DFT results

r2SCAN with HSE06 band edges gives F-terminated diamond(100) contacted by TiB2 (remark: this method failed its lab check) a φ_Bn of 0.39 eV and a φ_Bp of 4.91 eV.
r2SCAN+rVV10 with HSE06 band edges gives 1L-PtSe2 on a Mg(0001) electrode (remark: the sheet didn't stay whole; this method failed a lab check: a barrier's change between two contacts, against spectra) a φ_Bn of 1.324 eV and a φ_Bp of 0.418 eV.